DFT results

Calculations on the (411) surface of VPt8 (I4/mmm) with r²SCAN yield a γ_surf of 1.95 J m⁻².

Calculations on the (102) surface of AgCuAl2Te4 (I-4) with r²SCAN yield a γ_surf of 0.39 J m⁻².

Calculations on the (100) surface plane of samarium platinum germanide (SmPt2Ge) (Pnma) with LDA yield a γ_surf of 1.52 J m⁻².

Calculations on a Cu2Ga4(NH3)2Se7(010) slab (Imm2) with r2SCAN+rVV10 yield a γ_surf of 0.19 J m⁻².

With r²SCAN, we obtain for the (11-2) surface plane of Na12Nb4O15(O2) (Cm) (remark: may be polar) a γ_surf of 0.86 J m⁻².

With r²SCAN, we obtain for an intermetallic Nb3Ir3Pt2(102) slab (P4_2/n) a γ_surf of 2.39 J m⁻².

With r²SCAN, we obtain for an intermetallic TiNbTc(01-11) slab (P3m1) a γ_surf of 2.42 J m⁻².

Calculations on an intermetallic Pr3Tm2Ru2(100) slab (C2/c) with r²SCAN yield a γ_surf of 1.00 J m⁻².

Calculations on an intermetallic Ni2Ga2Al(02-21) slab (P-3m1) (spin polarization neglected) with PBEsol yield a γ_surf of 1.76 J m⁻².

With r²SCAN, we obtain for an intermetallic BaNi5Ga3(001) slab (P4/mmm) (spin polarization neglected) a γ_surf of 0.91 J m⁻².

With r²SCAN, we obtain for the (410) surface plane of barium thulium oxide (BaTm2O4) (Pnma) a γ_surf of 1.25 J m⁻².

Calculations on the (01-12) surface of Sc3Ni7B2 (R-3m) (no spin) with r²SCAN yield a γ_surf of 2.21 J m⁻².

Calculations on a gallium telluride(0001) slab (R3m) with r2SCAN+rVV10 yield a γ_surf of 0.12 J m⁻².

Calculations on a copper(I) phosphate(100) slab (Pmn2_1) with r2SCAN+U+rVV10 yield a γ_surf of 0.83 J m⁻².

Calculations on an intermetallic Ir3CuGa6(0001) slab (P3m1) with r²SCAN yield a γ_surf of 1.26 J m⁻².

Calculations on an intermetallic Ta3Ru8Al3Sn2(321) slab (Pm-3m) with r2SCAN+rVV10 yield a γ_surf of 3.02 J m⁻².